Simulation summary

With DFT (r2SCAN), we obtain for TmPdZn (Pnma, orthorhombic) a compression modulus of 104 GPa.
With r2SCAN+rVV10, we obtain for Ge2O3(SO4) (Pmn2_1, orthorhombic) a compression modulus of 26 GPa.
With r2SCAN+rVV10, we obtain for Ba2FeSbSe5 (Pnma) a compression modulus of 31 GPa.
Calculations on Sr3Ga4Si2 (C2/m, monoclinic) with DFT (r2SCAN) yield a compression modulus of 55 GPa.
With DFT (r2SCAN), we obtain for K2Sn(BO3)2 (R-3m, rhombohedral) a compression modulus of 85 GPa.
With r2SCAN+rVV10, we obtain for CdC12N2H10Br2 (P-1) a compression modulus of 22 GPa.
Calculations on Nb3VMo4 (Pmmm) with DFT (r2SCAN) yield a compression modulus of 227 GPa.
Calculations on BiCrGeO5 (P-1) with r2SCAN+U yield a compression modulus of 116 GPa.
With r2SCAN+rVV10, we obtain for La8As4P3S (R-3m, rhombohedral) a compression modulus of 76 GPa.
With DFT (r2SCAN), we obtain for PbSc2S4 (Pnma, orthorhombic) a compression modulus of 74 GPa.
Calculations on Pb3O4 (lead(II,IV) oxide) (Pbam, orthorhombic) with DFT (r2SCAN) yield a compression modulus of 44 GPa.
With DFT (r2SCAN), we obtain for HfCu4Si2 (P4_2/mnm, tetragonal) a compression modulus of 162 GPa.
Calculations on Ca3P2 (calcium phosphide) (C2/m, monoclinic) with r2SCAN+rVV10 yield a compression modulus of 44 GPa.
Calculations on AsSe (arsenic monoselenide) (P-3m1, trigonal) with r2SCAN+rVV10 yield a compression modulus of 40 GPa.
Calculations on DyAl2 (dysprosium dialuminide) (Fd-3m, cubic) with DFT (r2SCAN) yield a compression modulus of 87 GPa.
Calculations on CaCu5In (R-3m) with DFT (r2SCAN) yield a compression modulus of 98 GPa.
Calculations on Ni5Al6 (Immm, orthorhombic) with DFT (r2SCAN) yield a compression modulus of 158 GPa.
Calculations on NiRhF4 (P-1, triclinic) with r2SCAN+U yield a compression modulus of 104 GPa.
Calculations on Ca2Ir3Al (P63/mmc) with DFT (r2SCAN) yield a compression modulus of 138 GPa.
Calculations on Ba2MgSb2 (Cmc2_1, orthorhombic) with r2SCAN+rVV10 yield a compression modulus of 32 GPa.
Calculations on HfTiMoZn (P4mm, tetragonal) with DFT (r2SCAN) yield a compression modulus of 134 GPa.
Calculations on Mo2NiRh (Pmmn) with DFT (r2SCAN) yield a compression modulus of 272 GPa.
Calculations on Y3Ni2Rh7 (R-3m, rhombohedral) with DFT (r2SCAN) yield a compression modulus of 176 GPa.
Calculations on MgRhSi (Pnma, orthorhombic) with DFT (r2SCAN) yield a compression modulus of 138 GPa.
With DFT (r2SCAN), we obtain for Hf4GaSi3 (Pmm2, orthorhombic) a compression modulus of 153 GPa.
With DFT (r2SCAN), we obtain for ScW2Mn9 (C2, monoclinic) a compression modulus of 91 GPa.
With DFT (r2SCAN), we obtain for La2CoCuGe4 (Amm2, orthorhombic) a compression modulus of 91 GPa.
Calculations on CuMn5S8 (F-43m, cubic) with DFT (r2SCAN) yield a compression modulus of 77 GPa.
With DFT (r2SCAN), we obtain for SrCa2ZnO4 (Cmcm, orthorhombic) a compression modulus of 107 GPa.
Calculations on AcPtI (P-3m1, trigonal) with r2SCAN+rVV10 yield a compression modulus of 30 GPa.
With DFT (r2SCAN), we obtain for LaMn4Si2 (P4_2/mnm, tetragonal) a compression modulus of 80 GPa.
With r2SCAN+rVV10, we obtain for Te (tellurium) (R-3m, rhombohedral) a compression modulus of 25 GPa. Measurements on Te (P3121) find a bulk modulus of 23 GPa (298 K, isothermal).